Calculated properties

formula  symmetry  case  theory  remark  result  measured
cubic Nb3Sb(211) slab  Pm-3n  -  the study of adsorption in HSE06+D4 (starting from r2SCAN's structures)  -  E_ads(H) from HSE06+D4 -1.35 eV; E_ads(S) from HSE06+D4 -4.10 eV; hydrogen adsorption energy minus sulfur adsorption energy using HSE06 with the D4 dispersion correction 2.75 eV  -
monoclinic indium orthotantalate  -  -  QSGW with the vertex  -  QP energy gap at the vertex-corrected QSGW level 6.56 eV; minimum vertical gap E_g,dir at the vertex-corrected QSGW level 6.74 eV  -
tetragonal AgDySe2  I4_1md  -  a search for surface states (r2SCAN)  a learned potential puts a cut that couldn't be used 0.10 J/m² lower; the crystal distorts in a learned potential; 4f levels left out  computed extension of empty surface states into the gap from the conduction band edge 0.12 eV; computed band gap narrowing due to occupied surface states 0.00 eV; computed energy range of the band gap covered by surface states 0.12 eV  -
rhombohedral InZnAsTe(11-20) slab  R3m  -  r2SCAN+rVV10  -  IP 5.3 eV  -
cubic C12A7:e- (Ca6Al7O16)  I-43d  -  r2SCAN  -  modulus of rigidity (G) 54 GPa; Young's modulus 138 GPa  -
monoclinic Ga24Zn24PO24N23  Cm  -  r2SCAN  -  magnetic moment per atom 0.0 μ_B/atom  -
InSb  P4/nmm  (100) surface  r2SCAN+rVV10  -  WF 4.3 eV  InSb (F-43m): work function = 4.77 eV (300 K, photoelectric emission)
tetragonal barium tin tetrafluoride (BaSnF4)  P4/nmm  element: F  an NMR calculation (GIPAW in r2SCAN-L, calibrated on measured shifts)  -  ⟨δ(¹⁹F)⟩ -46 ppm  -
monoclinic hafnium triselenide (HfSe3)  P2_1/m  -  the study of doping limits (r2SCAN+rVV10, against HSE06's band edges)  -  CBM energy minus n-type Fermi-level pinning energy -0.34 eV; VBM-referenced Fermi energy at the hole-doping limit -0.83 eV  -
monoclinic Sn4Au2Pt(10-1) slab  C2/m  -  RPBE  -  surface energy σ 0.5 J m⁻²  -
tetragonal IrErP  I4_1md  -  the RPA on formation and cohesion (on r2SCAN's orbitals)  -  random-phase-approximation (RPA) formation energy -1.22 eV/atom  -
grossite (monocalcium dialuminate)  -  -  r2SCAN  -  electron effective mass 0.44 m0  -
tetragonal TiZr3Ca4O12(100) slab  I4mm  -  r2SCAN+rVV10  -  IP 5.2 eV  -
triclinic Al17O21N3  P1  copper dopant on an aluminum site  the study of a defect (r2SCAN, along one configuration coordinate)  -  defect luminescence FWHM at room temperature 0.68 eV; Huang–Rhys parameter S of the defect center 11.9  -
monoclinic LiNO2·H2O  P2_1/c  scheme: MBD-FI, parts: layers  HSE06+MBD-FI (on r2SCAN+D4's structures)  unreliable with an alkali metal  exfoliation energy at the HSE06+MBD-FI level 39.0 meV/Å²  -
tetragonal calcium wolframate  -  -  an optimally tuned hybrid (PBE-based)  -  optimally tuned α_SR 24.7 %; spread of the WF selected for tuning 1.09 Å²  -